DFT results

CdMg4O5 (I-4m2) (+6.75% shear strain between [001] and [100]) was studied in DFT-HSE06, where its calculated E$_{gap}$ equals 3.32 eV.
Within PBEsol+SOC, Au1 Na1 Se1 (F$\bar{4}$3m) (on the lattice of NaAgSe) (remark: doubtful: so small a gap may close between the k-points) is found to have a calculated E$_{gap}$ of 0.04 eV.
Ge1 Hf2 O8 Si1 (I$\bar{4}$m2) was studied in DFT-HSE06 (remark: doubtful: it includes the strain energy of another functional's geometry), where its energy relative to the composition-weighted average of HfSiO$_{4}$ and HfGeO$_{4}$ in their I41/amd forms equals 5.954 meV atom⁻¹.
Al4 Cu1 Ti1 (Amm2) was studied in r2SCAN+rVV10, where its formation energy from the elements equals -0.29 eV atom⁻¹.
Si1 Sr1 Zn1 (P6$_{3}$/mmc) was studied in HSE12s (remark: without LO-TO splitting), where its top zone-centre optical mode equals 294 cm⁻¹.
Cd1 Co2 P2 (I4/mmm) was studied in vdW-DF3-opt1, where its atomic volume equals 13.2 Å³ per atom.
Mg3BN3 (P4/mmm) was studied in DFT-PBEsol (remark: without LO-TO splitting), where its top zone-centre optical mode equals 1741 cm⁻¹.
TaAl (P4/nmm) (on the lattice of WAl) was studied in DFT-PBEsol, where its bulk resistivity × MFP, basal plane equals 6.623 10⁻¹⁶ Ω m² and its out-of-plane (c-axis) ρλ product equals 11.22 10⁻¹⁶ Ω m².
C4 Hf1 Mo1 Si2 (P3m1) was studied in DFT-HSE06 (remark: without LO-TO splitting), where its top zone-centre optical mode equals 909 cm⁻¹.
In3 N7 Sc4 (R3m) was studied in DFT-r2SCAN, where its formation energy from the elements equals -1.20 eV atom⁻¹.
GaAl4PAs4 (Imm2) was studied in PET-MAD-S 1.6 (machine-learned potential) (remark: without LO-TO splitting), where its top zone-centre optical mode equals 424 cm⁻¹.
Ca3Mg2Cu2P4 (P-3m1) was studied in PBEsol+SOC (remark: doubtful: the gap is so narrow that the bands may be inverted), where its reciprocal of the direction-averaged inverse hole effective mass equals 0.219 m0.
Within DD-r2SCANH, N6 Zn1 (P2$_{1}$/c) is found to have a calculated E$_{gap}$ of 6.61 eV.
Within SevenNet-l3i5 (machine-learned potential), As4 Ga1 In4 Sb1 (R3m) is found to have a lowest q = 0 optical phonon frequency ν$_{opt}$ (minus sign if imaginary) of 25.99 cm⁻¹.
Cd1 Na2 O4 Pb1 (I$\bar{4}$2m) was studied in DFT-PBEsol, where its Hill-averaged shear modulus G$_{H}$ equals 11.76 GPa, its Hill Young's modulus E$_{H}$ equals 33.19 GPa, its elastic constant C$_{11}$ equals 68.78 GPa, its elastic constant C$_{12}$ equals 67.07 GPa and its elastic constant C$_{13}$ equals 52.28 GPa.
Within DFT-HSE06, Al2 Ca1 Ni3 (P6/mmm) is found to have an atomic volume of 15.0 Å³ per atom.
Within DFT-HSE06, V2ZnCu (P4mm) is found to have a density of electronic states g(E) within roughly 0.2 eV on either side of the Fermi level of 0.637 states/eV per atom and an average v$_{F}$ of 4.658 10⁵ m/s.
Cu2 Ni1 O4 Si1 (P2/m) was studied in DFT-HSE06, where its calculated E$_{gap}$ equals 3.00 eV.
Within DFT-PBEsol, Cd2 S3 Te1 Zn2 (R3m) (-2% biaxial strain in the (0001) plane) is found to have an atomic volume of 23.3 Å³ per atom.
Within SevenNet-l3i5 (machine-learned potential), O4 Pb1 Zr1 (I$\bar{4}$m2) is found to have a formation energy from the elements of -2.03 eV atom⁻¹.
Ag1 F6 K1 (R$\bar{3}$m) was studied in DFT (LDA) (remark: without LO-TO splitting), where its top zone-centre optical mode equals 641 cm⁻¹.
Within PET-OMAD-S (machine-learned potential), half-Heusler TiIrAs (F$\bar{4}$3m) (at 4 GPa) (remark: without LO-TO splitting) is found to have a top zone-centre optical mode of 263 cm⁻¹.
InHfSb (P4/nmm) was studied in vdW-DF3-opt2, where its density of electronic states g(E) within roughly 0.2 eV on either side of the Fermi level equals 0.350 states/eV per atom.
Within r2SCAN+SOC, BaMg2AgAu (I4mm) is found to have a formation energy from the elements of -0.44 eV atom⁻¹.